Calculated properties

compound & symmetry & case & theory & remark & result \\
\hline
Mg4Se3S & P-43m & - & r2SCAN & - & elastic Debye temperature θ$_{D}$ 283.8 K \\
Pt1 Zn3 & Pmmn, #59 & - & PBEsol & - & lowest zone-center optical phonon frequency (negative if imaginary) 71.76 cm^-1 \\
ordered ZrW$_{0.5}$Mo$_{1.5}$ & R$\bar{3}$m, #166 & - & rSCAN & - & DOS within ~0.4 eV of E$_{F}$ 0.545 states/eV per atom \\
Cr2 Fe1 Se4 & C2/m, #12 & (010)-oriented surface, 7.2 Å thick layer & HSE06 & - & largest on-site spin moment 3.536 μ_B \\
Ta1 Ti2 Zn6 & P6/mmm, #191 & (10$\bar{1}$0)-oriented surface, 6.3 Å thick layer & HSEsol & - & workfunction 4.8 eV \\
Fe2 In1 Nb1 & Fm$\bar{3}$m, #225 & neutral In antisite on the Fe site (In$_{\mathrm{Fe}}$), 32 atoms per supercell & PBEsol & doubtful & mean outward relaxation of the nearest neighbours around the defect 0.108 Å; largest atomic shift in the host crystal 0.124 Å \\
PdGaAl & I4mm & Zn substituting for Ga, 1 in 9 & HSE06 & - & DOS within ~0.4 eV of E$_{F}$ 0.200 states/eV per atom \\
Ge1 O4 Rh1 & Cmmm, #65 & (010)-oriented surface, 12.6 Å thick layer & r2SCAN & - & mean nearest-neighbour distance 1.886 Å; separation of the film's two opposite outermost atomic planes 11.95 Å; shortest nearest-neighbor distance 1.829 Å \\
Mg7Pt2Au2 & Imm2 & - & r2SCAN & - & unit cell dimension a 4.296 Å; lattice parameter b 12.53 Å; unit cell dimension c 7.422 Å \\
As1 Ca3 Hg2 P3 & Cm, #8 & - & PBEsol & - & enthalpy of formation -0.7 eV atom⁻¹ \\
Ag1 Pd1 Sn4 & P4/mmm, #123 & Ge substitutional on Sn (Ge$_{\mathrm{Sn}}$), on 1 of 16 sublattice sites & r2SCAN & - & substitution energy 0.4 eV \\
As2 Ba3 Ca3 P4 & P$\bar{6}$2m, #189 & - & PET-OMat-S+D3(BJ) (machine-learned potential) & - & enthalpy of formation -1.1 eV atom⁻¹ \\
open-framework Si (Si24) & - & substitutional Te (Te$_{\mathrm{Si}}$) (site 2 of 3), on 1 of 36 sublattice sites & HSE06 & doubtful & total spin moment per cell 0.000 μ_B \\
Ir1 Nb1 & Pmma, #51 & (100)-oriented surface, 20.5 Å thick layer & PBEsol & - & surface energy σ 2.5 J/m² \\
PdSe6I2 & P-1 & sheet, 1 layer & HSE03 & - & ionization potential (IP) 6.2 eV \\
Al1 As1 Ca2 Ge1 & P$\bar{1}$, #2 & neutral vacant As site (Va$_{\mathrm{As}}$), 30-atom cell, chemical potentials of the pure elements & PBEsol & - & formation energy 2.7 eV \\
Bi3 Sb2 Te2 & C2/m, #12 & (100)-oriented surface, 21.6 Å thick layer & r2SCAN & - & workfunction 3.8 eV \\
Se4 Si1 Y5 & I4/m, #87 & (100)-oriented surface, 4.5 Å thick layer & r2SCAN & - & surface energy σ 1.0 J/m² \\
Al6 C3 N2 & R$\bar{3}$m, #166 & Sn substitutional on Al (Sn$_{\mathrm{Al}}$) (next to 1 C and 3 N), on 1 of 24 sublattice sites & r²SCAN+D3(BJ) & doubtful & total spin moment per cell 0.120 μ_B; largest on-site spin moment 0.002 μ_B \\
C1 N2 Zn1 & I$\bar{4}$2d, #122 & Ga substitutional on Zn (Ga$_{\mathrm{Zn}}$), on 1 of 12 sublattice sites & LDA & doubtful: it includes the strain energy of another functional's geometry & substitution energy 1.6 eV \\
Co7Cu3 & P-6m2 & - & mBEEF & - & DOS within ~0.4 eV of E$_{F}$ 0.663 states/eV per atom; spin polarization ratio near the Fermi energy -58.43 %; largest on-site spin moment 1.814 μ_B \\
Lu2Au2In & P4/mbm & Zn substituting for Au, 1 in 12 & PBEsol & - & DOS within ~0.4 eV of E$_{F}$ 0.525 states/eV per atom \\
Ag1 Ba2 F1 O2 & R$\bar{3}$m, #166 & - & HSE06 & - & V/N 23 Å³/atom \\
Co2 Ge3 O8 & C2/m, #12 & - & r²SCAN+rVV10 & doubtful & conduction-band effective mass 1.51 m_e \\